First-principles data

formula & case & functional & remark & ν̃_harm of the band's lowest-wavenumber component [cm^-1] & highest harmonic frequency in the band [cm^-1] & harmonic vibrational wavenumber for light polarised along the surface normal [cm^-1] & harmonic frequency ω as probed by a surface-parallel IR field [cm^-1] \\
\hline
Q³ α-cristobalite SiO$_{2}$(101) surface (4.9 SiOH nm⁻²) & band of the skeletal bend at O bonded to C and Hf (mixed with the skeletal bend at Hf bonded to five O; rock of CH3 bonded to C; 2 modes per cell) at the reacting site after the step O-H* + Hf(OEt)4 → O-Hf(OEt)3* + EtOH, 1.6 nm² supercell & r²SCAN+rVV10 & such values missed their lab check in r2SCAN+rVV10; the product may have lower forms & 432 & 446 & 432 & 441 \\